Simulation summary

formula  symmetry  system  theory  remark  result
RuCu3Al4  P4/mmm  -  HSE06  -  density of states within about 0.4 eV of the Fermi level 0.278 states/eV per atom
CdIn$_{2}$SeTe$_{3}$  No. 1  -  B1WC  -  calculated widest gap near the Fermi level 1.689 eV; calculated gap between filled and empty levels 1.689 eV
WC-type hafnium monosulfide  -  substitutional O impurity at the S site, 1 in 18  r2SCAN+rVV10  -  density of states within about 0.4 eV of the Fermi level 0.087 states/eV per atom
ordered Sn$_{0.5}$Ge$_{0.5}$S$_{0.25}$Se$_{1.75}$  No. 156  neutral S antisite on the Se site (site 4 of 7), 36-atom cell, from the pure elements  HSE06+D3(BJ)  doubtful: it includes the strain energy of another functional's geometry  formation energy -0.23 eV